Calculated properties

HSE predicts that hexagonal hafnium diboride ((10-10)-plane biaxial strain: +1.5%) has a min. optical phonon freq. at Γ (imag. as negative) of 429.9 cm^-1.
HSE gives rhombohedral titanium tin carbide in R3m, No. 160 a min. optical phonon freq. at Γ (imag. as negative) of 101.5 cm^-1.
GGA-PBEsol predicts that TiCoSi in P4/nmm (at 5 GPa) has a min. optical phonon freq. at Γ (imag. as negative) of 174.9 cm^-1.
vdW-DF gives rhombohedral CsKH2 in R3m, No. 160 a min. optical phonon freq. at Γ (imag. as negative) of 50.18 cm^-1.
GGA-PBEsol predicts that rhombohedral ZnIn4N4S in R3m, No. 160 ((0001)-plane biaxial strain: -2%) has a min. optical phonon freq. at Γ (imag. as negative) of 40.16 cm^-1.
GGA-PBEsol gives orthorhombic Ba2Zn4AlGaGe2 in Amm2, No. 38 a min. optical phonon freq. at Γ (imag. as negative) of 49.25 cm^-1.
PET-OMat-S (machine-learned potential) predicts that trigonal CsLiZnF6 in P312, No. 149 (shear strain of +1.5% between the [11-20] and [1-100] directions) has a min. optical phonon freq. at Γ (imag. as negative) of 44.62 cm^-1.
LDA gives rhombohedral GeSb2Se4 in R-3m, No. 166 (P = 0.5 GPa) a min. optical phonon freq. at Γ (imag. as negative) of 45.44 cm^-1.